1. C5H12N2S [C2/c]: r2SCAN+rVV10 C 2p orbital occupancy per atom 2.8, occupied C 2p band centre relative to the VBM -5.82 eV, H 1s orbital occupancy per atom 0.6, occupied H 1s band centre relative to the VBM -5.64 eV, N 2p orbital occupancy per atom 3.0, occupied N 2p band centre relative to the VBM -5.00 eV
2. PbHgO [P4/nmm]: r2SCAN+rVV10 average Bader charge of Pb 1.26 e, average Bader charge of Hg -0.05 e, average Bader charge of O -1.21 e
3. Sc6PdAs2Se3 [C2/m]: r²SCAN E_f -1.57 eV per atom
4. Ba2InO3Cl [P4/nmm]: r2SCAN + SOC valence-band spin splitting 0.00 meV, coefficient α of the SOC-induced valence-band spin splitting 0.00 eV Å, spin splitting of the conduction band 0.00 meV, k-linear conduction-band spin-splitting coefficient 0.00 eV Å
5. LiH2PO3 [Pna2_1]: r2SCAN shifted to the HSE06 gap long-wavelength refractive index 1.54, clamped-ion dielectric permittivity ε(∞) 2.36, 589 nm refractive index 1.55, birefringence Δn at long wavelengths 0.025, refractive-index anisotropy at 589 nm 0.026, Abbe number Vd 75 [measured: LiH2PO3 (phase not stated): refractive index 1.57 (single crystal, at 530 nm, least principal value)]
6. PrPdGa [Pnma]: r²SCAN (remark: 4f levels left out) computed energy gap 0.00 eV
7. NaVSi2O6 [C2/c]: r2SCAN+U electric field gradient (EFG) Vzz at sodium nuclei 1.29 ×10²¹ V/m², ηQ(Na) 0.11, magnitude of CQ(Na) 3.24 MHz, highest Na NQR frequency 1.62 MHz, electric field gradient (EFG) Vzz at vanadium nuclei -8.26 ×10²¹ V/m², ηQ(V) 0.01
8. Ag3Zr3S8 [R-3m]: r²SCAN cell volume per atom 22.3 Å³ per atom
9. C15H14BrN2O3V [Pc]: r2SCAN+rVV10 hole effective mass at 14° from [10−1] 3.1 m_e, hole effective mass along [010] 26 m_e, hole effective mass at 22° from the normal to the ab plane 35 m_e
10. tetragonal U3Si: r²SCAN ε1 at 633 nm -8.8, ε2 at 633 nm 34
11. Ca2MgZn3 [R-3m]: r²SCAN colour parameter L* 91, CIELAB a* (+ red, − green) 0.00, b* coordinate in CIELAB colour space 5, C* (CIELAB color) 5
12. BaSe [R3m]: r2SCAN+rVV10 average atomic basin volume of barium from Bader analysis 29.0 Å3, average atomic basin volume of selenium from Bader analysis 43.0 Å3
13. K3AgCr2O8 [P-3m1]: r²SCAN K 3p orbital occupancy per atom 6.0, occupied K 3p band centre relative to the VBM -11.92 eV, Ag 4d orbital occupancy per atom 9.8, occupied Ag 4d band centre relative to the VBM -1.26 eV, Cr 3d orbital occupancy per atom 3.9, occupied Cr 3d band centre relative to the VBM -4.22 eV
14. TmMn6Sn6 [P6/mmm]: r²SCAN shear elastic modulus 49.9 GPa, Young's modulus 119 GPa, Poisson ratio (ν) 0.19, D_calc 8.09 g/cc, bulk modulus B 64.0 GPa, universal anisotropy index (5G_V/GR + KV/KR − 6) 0.10
15. Sc4Bi3 [I-43d]: r²SCAN average spin moment per Sc atom including induced moments 0.75 Bohr magnetons
16. Fe3OF5 [Cmmm]: r2SCAN+U shear elastic modulus 38.7 GPa, Young's modulus 105 GPa, Poisson ratio (ν) 0.36, D_calc 4.35 g/cc, bulk modulus B 122 GPa, universal anisotropy index (5G_V/GR + KV/KR − 6) 1.8